| Crystal | Case | Functional | Remark | Result |
|---|---|---|---|---|
| isolated system of one neutral hydrogen atom and one neutral rubidium atom | lowest electronic state found, relative to the separate atoms | scalar-relativistic LDA | not checked against measurements | E_int at R = 0.25 Å 484.7 eV; E_int at R = 0.3 Å 328.6 eV; E_int at R = 0.35 Å 235.6 eV; E_int at R = 0.4 Å 175.3 eV; E_int at R = 0.45 Å 133.3 eV; E_int at R = 0.5 Å 102.5 eV |
| isolated system of one neutral oxygen atom and one neutral bismuth atom | lowest electronic state found, relative to the separate atoms | scalar-relativistic r2SCAN | not checked against measurements; lacks spin-orbit coupling, which matters here | E_int at R = 0.9 Å 133.4 eV; E_int at R = 1 Å 83.55 eV; E_int at R = 1.1 Å 51.63 eV; E_int at R = 1.2 Å 30.00 eV; E_int at R = 1.3 Å 16.16 eV; E_int at R = 1.4 Å 7.494 eV |
| an isolated pair of neutral V and Ba atoms | lowest electronic state found, relative to the separate atoms | scalar-relativistic MP2 | not checked against measurements; less sure, as one determinant describes the pair poorly | E_int at R = 2.4 Å 0.494 eV |
| isolated system of one neutral osmium atom and one neutral bismuth atom | lowest electronic state found, relative to the separate atoms | scalar-relativistic PBE0 | not checked against measurements; lacks spin-orbit coupling, which matters here | E_int at R = 1.2 Å 157.1 eV; E_int at R = 1.3 Å 102.7 eV; E_int at R = 1.4 Å 67.04 eV; E_int at R = 1.5 Å 43.28 eV; E_int at R = 1.6 Å 27.74 eV; E_int at R = 1.8 Å 9.271 eV |
| isolated system of one neutral sulfur atom and one neutral chromium atom | lowest electronic state found, relative to the separate atoms | scalar-relativistic MP2 | not checked against measurements | E_int at R = 0.5 Å 803.1 eV; E_int at R = 0.6 Å 472.8 eV; E_int at R = 0.7 Å 289.4 eV; E_int at R = 0.8 Å 172.4 eV; E_int at R = 0.9 Å 100.7 eV; E_int at R = 1 Å 59.80 eV |
| isolated system of one neutral calcium atom and one neutral molybdenum atom | lowest electronic state found, relative to the separate atoms | scalar-relativistic CCSD(T) | not checked against measurements | E_int at R = 1.4 Å 22.10 eV; E_int at R = 1.5 Å 14.20 eV; E_int at R = 1.6 Å 9.144 eV; E_int at R = 2.4 Å 0.794 eV; E_int at R = 2.6 Å 0.107 eV; E_int at R = 2.8 Å -0.275 eV |
| an isolated pair of neutral Sb and W atoms | lowest electronic state found, relative to the separate atoms | scalar-relativistic ωB97M-V | not checked against measurements | E_int at R = 0.9 Å 458.2 eV; E_int at R = 1 Å 291.3 eV |
| isolated system of one neutral magnesium atom and one neutral lead atom | lowest electronic state found, relative to the separate atoms | scalar-relativistic PBE0 | not checked against measurements; lacks spin-orbit coupling, which matters here | E_int at R = 1.6 Å 12.44 eV; E_int at R = 1.8 Å 5.752 eV; E_int at R = 2 Å 2.269 eV; E_int at R = 2.2 Å 0.466 eV; E_int at R = 2.4 Å -0.411 eV; E_int at R = 2.6 Å -0.778 eV |
| isolated system of one neutral helium atom and one neutral barium atom | lowest electronic state found, relative to the separate atoms | scalar-relativistic CCSD(T) | not checked against measurements | E_int at R = 3.75 Å 0.067 eV; E_int at R = 4 Å 0.043 eV |
| isolated system of one neutral helium atom and one neutral calcium atom | lowest electronic state found, relative to the separate atoms | scalar-relativistic r2SCAN | not checked against measurements | E_int at R = 0.05 Å 8186.0 eV; E_int at R = 0.07 Å 5227.6 eV; E_int at R = 0.1 Å 3120.0 eV; E_int at R = 0.125 Å 2209.2 eV; E_int at R = 0.15 Å 1648.7 eV; E_int at R = 0.2 Å 1018.6 eV |
| isolated system of one neutral chlorine atom and one neutral antimony atom | lowest electronic state found, relative to the separate atoms | scalar-relativistic LDA | not checked against measurements | E_int at R = 0.6 Å 923.8 eV; E_int at R = 0.7 Å 549.1 eV; E_int at R = 0.8 Å 335.8 eV; E_int at R = 0.9 Å 214.8 eV; E_int at R = 1 Å 142.2 eV; E_int at R = 1.1 Å 95.67 eV |
| an isolated pair of neutral K and Tc atoms | lowest electronic state found, relative to the separate atoms | scalar-relativistic r2SCAN | not checked against measurements | E_int at R = 0.25 Å 8685.3 eV; E_int at R = 0.3 Å 5759.6 eV; E_int at R = 0.35 Å 3984.3 eV; E_int at R = 0.4 Å 2759.5 eV; E_int at R = 0.45 Å 1976.6 eV; E_int at R = 0.5 Å 1457.9 eV |
| isolated system of one neutral hydrogen atom and one neutral niobium atom | lowest electronic state found, relative to the separate atoms | scalar-relativistic CCSD(T) | not checked against measurements | E_int at R = 1.2 Å 1.096 eV; E_int at R = 1.3 Å -0.546 eV; E_int at R = 1.4 Å -1.608 eV |
| isolated system of one neutral aluminum atom and one neutral phosphorus atom | lowest electronic state found, relative to the separate atoms | scalar-relativistic MP2 | not checked against measurements | E_int at R = 0.9 Å 75.55 eV; E_int at R = 1 Å 51.23 eV; E_int at R = 1.1 Å 35.19 eV; E_int at R = 1.2 Å 23.92 eV; E_int at R = 1.3 Å 15.70 eV; E_int at R = 1.4 Å 9.686 eV |
| isolated system of one neutral barium atom and one neutral lutetium atom | lowest electronic state found, relative to the separate atoms | scalar-relativistic Hartree-Fock | not checked against measurements | E_int at R = 0.9 Å 480.2 eV; E_int at R = 1 Å 312.6 eV; E_int at R = 1.1 Å 207.8 eV; E_int at R = 1.2 Å 141.0 eV; E_int at R = 1.3 Å 96.60 eV; E_int at R = 1.4 Å 67.24 eV |
| isolated system of one neutral boron atom and one neutral gallium atom | lowest electronic state found, relative to the separate atoms | scalar-relativistic r2SCAN | not checked against measurements | E_int at R = 0.8 Å 66.93 eV; E_int at R = 0.9 Å 42.79 eV; E_int at R = 1 Å 27.83 eV; E_int at R = 1.1 Å 18.04 eV; E_int at R = 1.2 Å 11.24 eV; E_int at R = 1.3 Å 6.442 eV |
| isolated system of one neutral fluorine atom and one neutral neon atom | lowest electronic state found, relative to the separate atoms | scalar-relativistic PBE0 | not checked against measurements | E_int at R = 1.3 Å 5.814 eV; E_int at R = 1.4 Å 3.573 eV; E_int at R = 1.5 Å 2.193 eV; E_int at R = 1.6 Å 1.344 eV; E_int at R = 1.8 Å 0.501 eV; E_int at R = 2 Å 0.181 eV |
| an isolated pair of neutral Sb and Hf atoms | lowest electronic state found, relative to the separate atoms | scalar-relativistic ωB97M-V | not checked against measurements; lacks spin-orbit coupling, which matters here | E_int at R = 1.1 Å 184.7 eV; E_int at R = 1.2 Å 122.1 eV; E_int at R = 1.3 Å 81.15 eV; E_int at R = 1.4 Å 54.12 eV; E_int at R = 1.5 Å 35.97 eV; E_int at R = 1.6 Å 23.88 eV |
| isolated system of one neutral neon atom and one neutral arsenic atom | lowest electronic state found, relative to the separate atoms | scalar-relativistic PBE0 | not checked against measurements | E_int at R = 1 Å 51.35 eV; E_int at R = 1.1 Å 31.92 eV; E_int at R = 1.2 Å 20.45 eV; E_int at R = 1.3 Å 13.54 eV; E_int at R = 1.4 Å 9.286 eV; E_int at R = 1.5 Å 6.616 eV |
| isolated system of one neutral sulfur atom and one neutral molybdenum atom | lowest electronic state found, relative to the separate atoms | scalar-relativistic MP2 | not checked against measurements; less sure, as one determinant describes the pair poorly | E_int at R = 1.8 Å -1.995 eV |
| isolated system of one neutral argon atom and one neutral gallium atom | lowest electronic state found, relative to the separate atoms | scalar-relativistic ωB97M-V | not checked against measurements | E_int at R = 0.5 Å 1086.2 eV; E_int at R = 0.6 Å 586.9 eV; E_int at R = 0.7 Å 336.8 eV; E_int at R = 0.8 Å 208.3 eV; E_int at R = 0.9 Å 136.2 eV; E_int at R = 1 Å 91.63 eV |
| an isolated pair of neutral F and Tl atoms | lowest electronic state found, relative to the separate atoms | scalar-relativistic r2SCAN | not checked against measurements | E_int at R = 0.25 Å 7058.7 eV; E_int at R = 0.3 Å 4543.8 eV; E_int at R = 0.35 Å 3061.7 eV; E_int at R = 0.4 Å 2146.6 eV; E_int at R = 0.45 Å 1545.7 eV; E_int at R = 0.5 Å 1131.5 eV |
| isolated system of one neutral krypton atom and one neutral iridium atom | lowest electronic state found, relative to the separate atoms | scalar-relativistic LDA | not checked against measurements; lacks spin-orbit coupling, which matters here | E_int at R = 1.1 Å 139.0 eV; E_int at R = 1.2 Å 87.40 eV; E_int at R = 1.3 Å 55.14 eV; E_int at R = 1.4 Å 34.66 eV; E_int at R = 1.5 Å 21.54 eV; E_int at R = 1.6 Å 13.13 eV |
| an isolated pair of neutral Lu and Os atoms | lowest electronic state found, relative to the separate atoms | scalar-relativistic Hartree-Fock | not checked against measurements; lacks spin-orbit coupling, which matters here | E_int at R = 1.8 Å 5.379 eV; E_int at R = 2 Å 2.084 eV |